Task: estimate the r2SCAN result for Ga-site B paired with a N interstitial in wurtzite gallium mononitride (charge 0, Cs symmetry, local vibrational mode: the 10th highest of 10, in a phonon gap) (remark: its lab check passed, but had no case like this).
Answer: harmonic vibrational frequency 381 1/cm, harmonic vibrational frequency with the defect's ¹⁴N replaced by ¹⁵N 379 1/cm and harmonic wavenumber ν̃ after ¹¹B → ¹⁰B isotope substitution of the defect boron atom 383 1/cm